Computed values

Within r²SCAN+rVV10 with HSE06 band edges, the cubic BAs(111)B/InSe(0001) (P6$_{3}$/mmc) interface is found to have a valence-band edge of BAs above that of InSe of 0.461 eV and a conduction-band edge of BAs above that of InSe of 1.09 eV.
Within r²SCAN, Ti$_{5}$O [#15] is found to have an adhesion work on the Al(001) surface (r2SCAN meta-GGA) of 3.32 J/m^2 and an adhesion-to-cohesion ratio for contact with aluminum (001) at the r²SCAN level of 1.55.
Within r²SCAN+rVV10, Fm-3m NdSb(100) on Pbam Ca2SnO4(101) (remark: this method failed a lab check: work of separation) is found to have a work of separation of 0.871 J/m^2.
a film of fcc Co(100) on rhombohedral SrZrN$_{2}$(10-14) was studied in r²SCAN+rVV10, where its d$_{min}$ (film–substrate) equals 1.98 Å and its interfacial dipole energy equals 2.24 eV.
Within r²SCAN+rVV10 with HSE06 band edges, an orthorhombic NiSi(001) contact on orthorhombic Ca$_{2}$Ga$_{2}$O$_{5}$(110) (remark: this method failed a lab check: a barrier's change between two metals on one substrate) is found to have an n-type barrier height of 1.24 eV and a p-type barrier height of 2.76 eV.
the junction between In$_{0.5}$Al$_{0.5}$As$_{0.9375}$Sb$_{0.0625}$ and In$_{0.375}$Al$_{0.625}$As$_{0.75}$Sb$_{0.25}$ (substrate: InP(001)) was studied in HSE06 + spin-orbit coupling, where its conduction-band edge of In$_{0.375}$Al$_{0.625}$As$_{0.75}$Sb$_{0.25}$ above that of In$_{0.5}$Al$_{0.5}$As$_{0.9375}$Sb$_{0.0625}$ equals 0.267 eV, its valence-band edge of In$_{0.5}$Al$_{0.5}$As$_{0.9375}$Sb$_{0.0625}$ above that of In$_{0.375}$Al$_{0.625}$As$_{0.75}$Sb$_{0.25}$ equals -0.214 eV, its calculated bandgap of In$_{0.5}$Al$_{0.5}$As$_{0.9375}$Sb$_{0.0625}$ equals 1.27 eV and its calculated bandgap of In$_{0.375}$Al$_{0.625}$As$_{0.75}$Sb$_{0.25}$ equals 1.32 eV.
TiAl-ended antiperovskite-type Ti$_{3}$AlN(001) covered by W(110) was studied in r²SCAN+rVV10, where its work of separation equals 4.19 J/m^2, its W$_{adh}$ (upper limit 2 × metal surface energy) equals 4.19 J/m^2, its wetting angle equals 86.0 ° and its film–substrate separation equals 2.24 Å.
a film of orthorhombic Rb$_{2}$ZnCl$_{4}$(001) on hexagonal MgTe(10-10) was studied in r²SCAN+rVV10, where its work of separation equals 0.326 J/m^2, its d$_{min}$ (film–substrate) equals 2.43 Å and its interfacial dipole energy equals -1.52 eV.
Within r²SCAN+rVV10, a film of hexagonal LaZn$_{5}$(0001) on orthorhombic GeSe(100) is found to have a d$_{min}$ (film–substrate) of 2.47 Å and an interfacial dipole energy of -0.438 eV.
a film of fcc Pd(100) on orthorhombic Bi$_{2}$GeO$_{5}$(100), fit 2 was studied in r²SCAN+rVV10, where its d$_{min}$ (film–substrate) equals 2.08 Å and its interfacial dipole energy equals -0.253 eV.
Within r²SCAN+rVV10 with HSE06 band edges, the cubic SrTiO$_{3}$(100)/hexagonal PbI$_{2}$(0001) [4H polytype] interface is found to have a valence-band edge of SrTiO$_{3}$ above that of PbI$_{2}$ of 1.67 eV and a conduction-band edge of SrTiO$_{3}$ above that of PbI$_{2}$ of 2.81 eV.
P21/c NdSe2(100) on Fd-3m Ge(100) was studied in r²SCAN+rVV10 with HSE06 band edges (remark: 4f levels left out), where its valence-band edge of NdSe$_{2}$ above that of Ge equals -0.697 eV and its conduction-band edge of NdSe$_{2}$ above that of Ge equals -0.924 eV.
Within r²SCAN+rVV10, a film of tetragonal MnAl(001) on monoclinic Ni$_{3}$Sn$_{4}$(001) is found to have a work of separation of 3.25 J/m^2, a d$_{min}$ (film–substrate) of 2.56 Å and a contact potential of -0.616 eV.
Fm-3m La(111) on I4/mcm Mo5Si3(110) was studied in r²SCAN+rVV10, where its work of separation equals 3.10 J/m^2, its d$_{min}$ (film–substrate) equals 2.77 Å and its contact potential equals -1.51 eV.
a film of fcc Al(110) on cubic Li$_{2}$S(111) was studied in r²SCAN+rVV10, where its d$_{min}$ (film–substrate) equals 2.60 Å and its interfacial dipole energy equals 1.34 eV.
a film of hexagonal CdSe(10-10) on cubic PbSe(100), fit 3 was studied in r²SCAN+rVV10, where its work of separation equals 0.400 J/m^2, its d$_{min}$ (film–substrate) equals 2.78 Å and its interfacial dipole energy equals 0.692 eV.